Simulation summary

Task: estimate the r2SCAN result for Ge4SSeTe2 (R3m) (remark: without LO-TO splitting).
Answer: highest optical phonon frequency at Γ 239 cm-1

Task: estimate the r2SCAN result for magnesium hafnium nitride (MgHf3N4) (Pm-3m).
Answer: formation energy per atom -1.83 eV/atom

Task: estimate the SOGGA result for In2Si2O7 (C2/m) (under uniaxial strain of +2% in the [001] direction).
Answer: lowest optical-branch frequency at the BZ center (negative for an imaginary mode) 107.2 cm-1

Task: estimate the HSE06+D3 result for CdI2-type SiS2 (+1% strain along the [11-20] axis, no transverse cell relaxation).
Answer: lowest optical-branch frequency at the BZ center (negative for an imaginary mode) 239.8 cm-1